Within r2SCAN+D3(BJ), TiSnS2Se2 [Cm] (-2.4% uniaxial strain along [010]) is found to have a d_max from Sn to its first coordination shell of 2.702 Å and a ⟨ε_⊥⟩ of 0.704 %.
monoclinic Cu4Cd2SnSiS2Se6 [No. 8] (+1% axial strain in the [001] direction) was studied in HSE06, where its d_max from Sn to its first coordination shell equals 2.535 Å and its ⟨ε_⊥⟩ equals -0.381 %.
monoclinic Cd2SnHg3Te6 [No. 8] (at 4 GPa) was studied in r2SCAN, where its d_max from Sn to its first coordination shell equals 3.031 Å and its relative volume change equals -6.485 %.
Within r2SCAN+rVV10, SnC2O4 [C2/c] (-1% biaxial strain in the (001) plane) is found to have a d_max from Sn to its first coordination shell of 2.378 Å and a strain perpendicular to the (001) plane of 0.671 %.
Within HSE06, orthorhombic Sr3SnTe4 [No. 25] is found to have a d_max from Sn to its first coordination shell of 3.587 Å.